Computed values

[optB88-vdW//r²SCAN+rVV10] bare TiN(100) slab, bis(cyclopentadienyl)nickel adsorbed on a full inhibitor layer of aniline (bound by aniline → C6H6N* + ½ H2; 4.5 per nm²), cell footprint 1.78 nm² (remark: not checked against measurements; its electronic state is in doubt): molecular adsorption energy (negative if bound) = -0.61 eV
[transition-state theory on r²SCAN+rVV10] chlorinated monoclinic HfO2(-111), with 2.3 terminal Cl and 6.9 bridging Cl per nm², reaction Cl* + Hf(NEtMe)4 → NEtMe* + HfCl(NEtMe)3 (Hf(NEtMe)4 = tetrakis(ethylmethylamido)hafnium), 1.31 nm² cell, gas at 10 Pa (remark: this method missed its lab check on sticking probabilities; includes the strain of a crowded layer): log10 of the net rate per site in s⁻¹, ignoring competing reactions (150 °C) = -16.8, log10 of the net rate per site in s⁻¹, ignoring competing reactions (250 °C) = -14.7, log10 of the net rate per site in s⁻¹, ignoring competing reactions (350 °C) = -13.3, log10 of the net rate per site in s⁻¹, ignoring competing reactions (450 °C) = -12.2
[rev-vdW-DF2//r²SCAN+rVV10] amorphous SiO2 film surface with an areal OH density of 4.1/nm², reaction O-H* + GaMe3 → O-GaMe2* + CH4 (GaMe3 = trimethylgallium) at a full inhibitor layer of (dimethylamino)trimethylsilane (bound by SiMe3(NMe2) + H* → SiC3H9* + C2H7N; 2.8 per nm²), cell footprint 1.45 nm² (remark: not checked against measurements; one patch of a glass that a learned potential made; the slab has a lower form): transition-state energy (relative to the separated reactants) = 1.21 eV, activation barrier (from the adsorbed state) = 1.61 eV, shift of the transition-state energy by the inhibitor (inhibited less uninhibited surface, each at its best site) = 1.54 eV, reaction energy (from the separated reactants to the adsorbed products) = -0.35 eV, reaction energy (from the separated reactants to the separated products) = -0.79 eV
[transition-state theory on optB88-vdW//r²SCAN+rVV10] bare W(110), MoOCl4 adsorbed on a full inhibitor layer of butanethiol (bound by BuSH → C4H9S* + ½ H2; 6.1 per nm²), 1.48 nm² cell (remark: not checked against measurements; each molecule is taken to wait as the bound ion; the adsorbed precursor is ionized, so this holds only at about one per cell; with estimated vibrations): Arrhenius activation energy of molecular desorption (400 °C) = 1.61 eV, log10 of the rate constant of molecular desorption in s⁻¹ (250 °C) = 1.0, log10 of the rate constant of molecular desorption in s⁻¹ (400 °C) = 4.5, log10 of the rate constant of molecular desorption in s⁻¹ (550 °C) = 6.7
[transition-state theory on optB88-vdW//r²SCAN+rVV10] bare Ru(0001), reaction CoCp2 → C10H9Co* + H* (by C-H scission; CoCp2 = bis(cyclopentadienyl)cobalt) at a full inhibitor layer of (dimethylamino)trimethylsilane (bound by SiMe3(NMe2) → SiC5H14N* + ½ H2; 1.9 per nm²), 1.57 nm² cell, gas at 10 Pa (remark: not checked against measurements; an unconfirmed saddle; the inhibitors move aside, over an unknown barrier; with estimated vibrations): Arrhenius activation energy of the reaction from the adsorbed state (250 °C) = 0.45 eV, log10 of the rate constant of the reaction from the adsorbed state in s⁻¹ (250 °C) = 7.4, log10 of the reverse rate constant in s⁻¹ (250 °C) = 6.1, log10 of the reaction probability per collision (250 °C) = -3.0